r²SCAN predicts that the (0001) surface of NbSi2 (P6222) (C40 structure, 19.7 Å slab, relaxed in the 1×1 cell, cut between atomic planes 2.19 Å apart, with Nb and Si outermost on both sides) (remark: r2SCAN probably overstates the clean faces' magnetism) has a workfunction of 4.03 eV. Experiment gives NbSi2 (P6222) a work function of 4.18 eV (298 K).
HSE gives interstitial B near the interface of SiO2 on Si(001) (model 2) (0.6 Å into the Si from interface 1, bonded to 2 O + 1 Si at charge +1, bonded to 2 O + 1 Si at charge -1) (remark: one site in one model; includes a wider rearrangement of the stack; not converged with the cell's size; this method missed its lab check) an E − Ev of Si for the vertical +1 → 0 transition of 0.53 eV, a Franck-Condon shift in the final state of the +1 → 0 charge transition of 0.18 eV, an E − Ev of Si for the vertical 0 → +1 transition of 0.11 eV, a Franck-Condon shift in the final state of the 0 → +1 charge transition of 0.24 eV and a ΔQ between the relaxed geometries of charge states +1 and 0 of 2.5 amu^½ Å.
r2SCAN+rVV10 + SOC gives As on Se's site in free-standing monolayer 1T-SnSe2 (remark: one charge is never the lowest in HSE06 (negative U); such values missed their lab check) an E(0/1-) - E_VBM of 0.55 eV, an E_CBM - E(0/1-) of 0.53 eV and a (0/-1) charge transition level relative to the vacuum level of -5.74 eV.
RPBE gives interstitial B at the Σ9 (221)[1-10] symmetric tilt grain boundary in fluorite CoSi2 (one solute atom per 1.27 nm²) (remark: not checked against measurements; it's nearly two separate defects in one place; on the faces it's nearly two separate defects) an effect of solute on work of separation, per solute atom, Rice-Wang (positive = cohesion-enhancing, negative = embrittling), without solute rearrangement to other surface sites of -0.23 eV.
rev-vdW-DF2//r2SCAN+rVV10 gives the reaction Ba(CO)* + 2 F* → Ba vacancy + BaF2(CO)(g) at a top Ba atom (originally bonded to 7 F) on BaF2(111) (1.48 nm² cell) (remark: not checked against measurements) an energy cost of releasing the etch product from the surface into the gas phase of 5.43 eV.
r²SCAN gives a nearest-neighbor Mg_Ga–O_As pair in cubic GaAs (charge 0, Cs symmetry, local vibrational mode: the 2nd highest of 4) a kinetic energy distribution (KED) fraction for the O atom in the defect of 0.92, a kinetic energy fraction of the mode localized on the larger contributor of the 2 Ga neighbors at 1.97 Å from the defect O of 0.03, a mode KE fraction on one Ga at 1.97 Å from defect O (lower of 2 values) of 0.03 and a tilt of the defect O atom's oscillation direction away from ⟨110⟩ of 1 degrees.
r2SCAN+rVV10 predicts that a free-standing (001) slab of monoclinic (P21/c) ZrO2 with 6 cation layers (2×1 cell, bare, doped with 2 Al for Zr and 1 O vacancy per 54 Å² cell, dopants in the middle layers) (remark: not checked against measurements; the doped film is only metastable) has an E_sol (α-Al2O3 and m-ZrO2 references) of 1.216 eV per Al and a magnitude of the change in the vacuum-level step ΔE_vac due to doping of 0.01 eV.
r²SCAN predicts that an extra Co atom in organosilicate glass (SiCOH) with one methyl group to three Si (charge +2, mean over cells' lowest sites) (remark: this method missed its lab check; the glass is a bond-switching model) has a shortest Co–X distance (X = any atom) of 2.07 Å.
PBEsol on r2SCAN+rVV10 geometries predicts that a slab model of the orthorhombic Pca21 Hf0.5Zr0.5O2 (010) surface (free-standing, 6 cation layers) (polar axis c, Hf and Zr in alternate planes, 2×1 cell, bare, doped with 2 Y for Hf and 1 O vacancy per 53 Å² cell, dopants in the second cation layer) (remark: the same calculation in r2SCAN+rVV10 missed its lab check; includes a move of the O vacancy to the surface; includes a rearrangement of a face with the dopants in the middle) has a segregation energy ΔE_seg (zero for Y at the film centre, negative = more stable) of 0.094 eV per Y.
HSE predicts that the Cr_Al defect in rhombohedral AlLaO3 (R-3c) (in its lowest form at each charge) (remark: rough, as the host's stress is far from linear; the supercell may bias an open shell's anisotropy; not checked against measurements) has a lowest principal value of the defect elastic dipole, q = +2, Fermi energy at the valence-band maximum (expansion positive) of 0.4 eV, a second-largest principal value of the elastic dipole tensor Pij at q = +2 with the Fermi level at the valence band edge (positive sign for expansion) of 1.9 eV and a highest elastic dipole principal value for the defect with charge +2, Fermi level at the top of the valence band (expansion positive) of 2.9 eV.
PBE0-D3(BJ)/SMD//B3LYP-D4 gives H3O⁺-assisted hydrolysis of GeH(SiH3)2–SiH3 (a cluster mimicking SiGe) at the Ge–Si bond in water (3 further explicit waters, etchant at 1 mol/L, an alternative to the lowest path found, dissociative path) (remark: this method missed its lab check; rough, as a constrained structure stands in for a saddle; ωB97M-V's barriers for Ge and SiGe are far above those from measured etch rates) a Δ‡G at 25 °C (greatest increase from the reactants or any preceding local minimum) of 203.8 kJ/mol.
r²SCAN predicts that the Y_In defect in ordered In0.25Al0.75P (P-43m) (an ordered alloy) has a shortest Y–P bond length, q = 0 of 2.67 Å and a magnitude of the Y displacement from its lattice site for defect charge 0 of 0.02 Å.
HSE gives the B_i defect in ordered Ga0.25Al0.75P (P-43m) (an ordered alloy, with the pure elements as reservoirs) (remark: a lower state may be missing; not checked against measurements) a defect formation energy with EF halfway between the VBM and CBM of 3.78 eV, a preferred defect charge q with the electron chemical potential at mid-gap of 1 e, an energy of formation for net charge +3 with the electron chemical potential at the VBM of 1.80 eV, an energy of formation for net charge +1 with the electron chemical potential at the VBM of 2.62 eV, an energy of formation for net charge 0 with the electron chemical potential at the VBM of 4.35 eV and an energy of formation for net charge -1 with the electron chemical potential at the VBM of 6.21 eV.
HSE gives the Bi_Si defect in alpha-quartz SiO2 (charge 0, spin 1/2, about C1 symmetry, nucleus: O with 1 Si at 1.62 Å and 1 Bi at 2.07 Å, 3.94 Å from the atom with the most spin) a ¹⁷O principal hyperfine coupling constant (smallest in magnitude) of -42.2 MHz, a ¹⁷O principal hyperfine coupling constant (middle by magnitude) of -42.6 MHz, a principal component of A(¹⁷O) with the largest absolute value of -171 MHz and a core-polarization contribution to the ¹⁷O isotropic hyperfine coupling constant of 35.5 MHz.
r2SCAN+rVV10//rev-vdW-DF2 gives atomic H adsorbed on Si-terminated PtSi(011) (axes b < a < c) precovered with 17.7 Pt per nm² (1.58 nm² cell) (remark: the same calculation in rev-vdW-DF2 missed its lab check on clean surfaces) an E_form (ref. H2(g)) of -0.45 eV and an adsorption energy relative to that on the clean surface (positive = destabilized) of 0.37 eV.
optB86b-vdW on r2SCAN geometries gives scandium diffusing by the vacancy mechanism in NbC (Fm-3m) (on Nb's site, paired with a vacancy of Nb) (remark: not checked against measurements; activation energies built on it missed their lab check) an Em (3D) of 5.24 eV and a highest saddle-point energy for solute jumps, relative to the most stable solute–vacancy pair of 4.46 eV.
DD-RSH-CAM gives Ti on Al's site in InAlP2 (P-4m2) a shortest Ti–P bond length, q = +1 of 2.39 Å, a magnitude of the Ti displacement from its lattice site for defect charge +1 of 0.00 Å, a shortest Ti–P bond length, q = 0 of 2.46 Å, a magnitude of the Ti displacement from its lattice site for defect charge 0 of 0.00 Å, a shortest Ti–P bond length, q = -1 of 2.51 Å and a magnitude of the Ti displacement from its lattice site for defect charge -1 of 0.00 Å.
GGA-PBEsol gives Y- and H-doped o-ZrO2 (Pca2₁), Y on 6.25% of cation sites and H on 3.12% of anion sites (stress-free, one quasi-random Zr30Y2O62H2 cell, single domain, axis 1 the long one and 3 along the polarization as counted from fluorite) (remark: not checked against measurements) a piezoelectric stress coefficient e33 of -1.45 C/m2, a piezoelectric stress coefficient e31 of -1.32 C/m2, a piezoelectric stress coefficient e32 of -1.68 C/m2, a piezoelectric stress coefficient e15 of -0.20 C/m2 and a piezoelectric stress coefficient e24 of 0.73 C/m2.
HSE06 ΔSCF on r2SCAN geometries gives Cl on O's site next to interstitial H in Cu2O (Pn-3m) (charge 0, atom: Cl with 5 Cu at 2.19 to 2.77 Å, part of the defect) (remark: such values missed their lab check, which had only other elements) a Cl 2p core-level binding energy shift relative to substitutional Cl on the O site in charge state +1 of -3.53 eV.
r2SCAN with semicore states predicts that an In atom (bonded to 5 O at 2.04 to 2.55 Å) in a-InGaZnO (In:Ga:Zn = 10:1:1) (defect-free, quenched sample 7) (remark: such values missed their lab check, which had only other elements; a learned potential made the glass) has a C_Q (e²qQ/h) of ¹¹⁵In of 314 MHz.
r²SCAN predicts that RuO2 (P42/mnm) (rutile-type structure, in shear on (110) along [001], other stresses relaxed) (remark: run without spin, though a magnetic state lies lower at the highest stress) has a lowest phonon frequency at 17.5% shear strain (small-supercell wavevectors, translational modes excluded, negative if imaginary) of 1.72 THz and a lowest phonon frequency at 24.5% shear strain (small-supercell wavevectors, translational modes excluded, negative if imaginary) of 1.52 THz.
GGA-PBEsol predicts that rutile TiO2 with 4 P for Ti and 1 Ti vacancy in 16 formula units (lowest arrangement found, stress-free, space group P1) (remark: not checked against measurements; the rutile cell can't hold a distortion that may lower it) has a lowest optical phonon frequency at q = 0 (47-atom cell, no non-analytic correction) of 78 cm⁻¹ and a highest Γ-point optical phonon frequency (47-atom cell, without LO-TO splitting) of 1114 cm⁻¹.
r²SCAN gives BN in the cubic F-43m structure with 1.56% of the B atoms replaced by Cd (1.3×10²¹ cm⁻³) (periodic array of neutral dopants, at the undoped r2SCAN lattice, no spin-orbit coupling) (remark: not checked against measurements; the valence band edge is ill-defined) a ΔE on doping, lowest split VBM level (majority spin) of -0.225 eV, a spectral wt. (lowest VB-edge sublevel, maj. spin) of 69 %, a shift of the second-lowest majority-spin VBM-derived level upon doping of 0.524 eV and a majority-spin spectral weight of the second-lowest VBM sublevel of 26 %.
r2SCAN-D4/SMD//B3LYP-D4 predicts that the aqueous-phase oxidation of Si(GeH3)2F-GeH3 (a cluster representing SiGe) at the Si-Ge bond by the HO2⁻ ion (3 further explicit waters, etchant at 1 mol/L, multistep oxidation) (remark: this method missed its lab check; another of the molecules may react from a side branch more easily; ωB97M-V's barriers for Ge and SiGe are far above those from measured etch rates) has a Δ‡G at 25 °C (greatest increase from the reactants or any preceding local minimum) of 25.2 kJ/mol and a log₁₀(k_TST/s⁻¹) per bond (25 °C, [etchant] = 1 M) of 8.4.
HSE06 ΔSCF gives a Ge atom (bonded to 2 Ge at 2.46 Å and 1 Si at 2.46 Å; 3.6 Å from the defect's centre; 4.7 Å into the Si0.5Ge0.5 from the interface) at a Si vacancy (charge -2; 2.1 Å into the Si0.5Ge0.5 from the interface) in a stack of commensurately grown Si0.5Ge0.5 on the (001) surface of silicon (remark: atoms' shifts narrowly missed their lab check; one small model of the interface) a change in the same atom's Ge 2p binding energy on introducing the defect of -0.97 eV.
PBEsol ΔSCF on r2SCAN+rVV10 geometries gives a surface F atom (bonded to Hf of the adsorbate; 0.7 Å above the adsorbate-free surface's top heavy atom) beside reacted HfCp(NMe2)3 (split into C9H17FHfN2 (with F from the slab, with no bond to the surface) and C2H6N (on Si)) on F-terminated Si(100)-(2×1) (one F per dimer atom) (coverage 0.85 per nm²) (remark: its lab check passed, but had no case like this; other products may be lower) a F 1s binding energy (referenced to the vacuum level of the adsorbate-free surface, calibrated to one measured line) of 689.85 eV.
GGA-PBEsol predicts that the band of the symmetric Hf-O stretch of O bonded to Hf and three Zn (mixed with the Zn-O stretch of O bonded to Hf and three Zn; one mode per cell) at the reacting site after the step HfCl4 → HfCl3* + Cl* on bare wurtzite ZnO(10-10) (1.3 nm² cell) (remark: the product may have lower forms) has a mean internuclear distance r of the bonds taking part in the stretch of 2.018 Å.
r2SCAN on HSE06 geometries predicts that a nearest-neighbor F_N–Mn_Ga pair in hexagonal GaN (charge +2, spin 2, about Cs symmetry, nucleus: Mn with 3 N at 1.90 to 1.92 Å and 1 F at 2.29 Å, part of the defect and with the most spin) has a N↑ − N↓ in the atom's Voronoi cell of 3.779 electrons.
HSE06-D3(BJ)//r2SCAN+rVV10 gives a neutral Sn atom on C's site in bare diamond(001)-2×1 (1.01 nm² cell) (remark: r2SCAN+rVV10 missed its lab check; a structure isn't fully relaxed; includes a rearrangement of the surface; its electronic state is in doubt) a surface-layer segregation energy, referenced to the ninth layer, negative if favourable of -12.19 eV.
r²SCAN predicts that indium diffusing by the vacancy mechanism in TaSi2 (P6222) (on Si's site, paired with a vacancy of Si) (remark: not checked against measurements; activation energies built on it missed their lab check) has a migration energy in the (001) plane of 1.01 eV, an upper bound on the migration barrier for three-dimensional diffusion of 1.03 eV and a highest saddle-point energy for solute jumps, relative to the most stable solute–vacancy pair of 0.73 eV.
LC-ωPBE-D3(BJ)/SMD//B3LYP-D4 gives the reaction of H2O2 with SiF3–OSiH3 (model compound for SiO2) in water that cleaves the Si–O linkage but not the reagent's O–O bond (3 further explicit waters, etchant at 1 mol/L, associative path) (remark: this method missed its lab check) a Gibbs free energy of the third intermediate (adduct) relative to the separated reactants at 25 °C of 45.6 kJ/mol, a TS4 Gibbs energy ΔG referenced to the separate reactants at 25 °C (Si–O bond rupture) of 60.9 kJ/mol and a G_rel of the product complex (25 °C, reference: infinitely separated reactants) of 42.4 kJ/mol.
G0W0@ωB97X-D3(BJ)//ωB97X-D3(BJ) gives gaseous WMe6 (name: hexamethyltungsten) (remark: not checked against measurements) an EB of occupied level 1 (numbered from the HOMO, degenerate levels grouped) of 8.9 eV, an EB of occupied level 2 (numbered from the HOMO, degenerate levels grouped) of 9.6 eV, an EB of occupied level 3 (numbered from the HOMO, degenerate levels grouped) of 10.6 eV, an EB of occupied level 4 (numbered from the HOMO, degenerate levels grouped) of 12.1 eV, an EB of occupied level 5 (numbered from the HOMO, degenerate levels grouped) of 12.5 eV and an EB of occupied level 6 (numbered from the HOMO, degenerate levels grouped) of 13.7 eV.